DFT results

r2SCAN+rVV10 gives LaY2IrCl3 [P21/m] a magnetic moment of 0.00 Bohr magnetons per atom. r2SCAN+rVV10 gives trigonal barium lead sulfide BaPb2S3 [P-3m1, trigonal] a magnetic moment of 0.00 Bohr magnetons per atom. r²SCAN predicts that tetragonal lanthanum iridium germanide LaIrGe3 [I4mm, tetragonal] has a magnetic moment of 0.00 Bohr magnetons per atom. r²SCAN predicts that hexagonal potassium beryllium zinc antimonide K3Be2ZnSb3 [P-6m2, hexagonal] has a magnetic moment of 0.00 Bohr magnetons per atom. r²SCAN gives cubic Pt-Hg-In compound PtHgIn [F-43m, cubic] a magnetic moment of 0.00 Bohr magnetons per atom. LDA gives cubic SrPbAlNbO6 [F-43m, cubic] a magnetic moment of 0.00 Bohr magnetons per atom. HSE06+D3 predicts that monoclinic AlNSCl3 [C2/m, monoclinic] has a magnetic moment of 0.00 Bohr magnetons per atom. r²SCAN gives orthorhombic Na3PtH3Cl [Pmmm, orthorhombic] a magnetic moment of 0.00 Bohr magnetons per atom. r2SCAN+rVV10 predicts that tetragonal thallium magnesium telluride Tl4MgTe3 [I4/mcm, tetragonal] has a magnetic moment of 0.00 Bohr magnetons per atom. r²SCAN gives hexagonal potassium gold sulfide KAu3S2 [P63/mmc, hexagonal] a magnetic moment of 0.00 Bohr magnetons per atom. r²SCAN gives monoclinic CaNbO2F3 [Cc, monoclinic] a magnetic moment of 0.00 Bohr magnetons per atom. r²SCAN predicts that antiperovskite Ni3ZnC has a magnetic moment of 0.00 Bohr magnetons per atom. r²SCAN predicts that CaYAl2Si2 [P-6m2] has a magnetic moment of 0.00 Bohr magnetons per atom. optB86b-vdW predicts that Pm2GeBr2 [R-3m] (remark: 4f moments left out) has a magnetic moment of 0.00 Bohr magnetons per atom. r²SCAN gives Pd3Pb2Se2 [R-3m] a magnetic moment of 0.00 Bohr magnetons per atom. r2SCAN+rVV10 predicts that tetragonal Ti-Nb-In compound Ti2NbIn [P42/mmc, tetragonal] has a magnetic moment of 0.00 Bohr magnetons per atom. r2SCAN+rVV10 predicts that tetragonal BaB2S4 [P4/nbm, tetragonal] has a magnetic moment of 0.00 Bohr magnetons per atom. r²SCAN gives orthorhombic sodium lanthanum zirconium oxide NaLaZrO4 [Pnma, orthorhombic] a magnetic moment of 0.00 Bohr magnetons per atom. r²SCAN gives orthorhombic CdBrCl [Pnma, orthorhombic] a magnetic moment of 0.00 Bohr magnetons per atom. HSE06 gives cubic LiCa4B3N6 [Im-3m, cubic] a magnetic moment of 0.00 Bohr magnetons per atom. r²SCAN gives rhombohedral strontium thorium nitride SrThN2 [R-3m, rhombohedral] a magnetic moment of 0.00 Bohr magnetons per atom. HSE06 gives tetragonal thallium orthosilicate [I41/a, tetragonal] a magnetic moment of 0.00 Bohr magnetons per atom. r2SCAN+rVV10 gives orthorhombic strontium platinum sulfide SrPtS [Pnma, orthorhombic] a magnetic moment of 0.00 Bohr magnetons per atom. r2SCAN+rVV10 predicts that TiTa2Mo [Fm-3m] has a magnetic moment of 0.00 Bohr magnetons per atom.